Formula & Space group & Case & Functional & Result \\
\hline
monoclinic HfO2 & P21/c & W on Hf's site next to Y on Hf's site, charge 0, spin 1/2, about C1 symmetry, nucleus: Hf with 7 O at 2.04 to 2.23 Å, 3.4 Å from the atom with the most spin & PBEsol on HSE06 geometries & site spin magnetisation (Voronoi-cell integration) 0.009 electrons \\
4H-silicon carbide & P6$_{3}$mc & molybdenum interstitial (Mo$_\text{i}$), 4H polytype, charge +1, spin 1/2, about C3v symmetry, nucleus: Si with 4 C at 1.86 to 1.89 Å, 4.91 Å from the atom with the most spin, mean of 3 alike & HSE06 & site spin magnetisation (Voronoi-cell integration) 0.002 electrons; integrated p spin density inside the atomic PAW sphere 0.001 electrons \\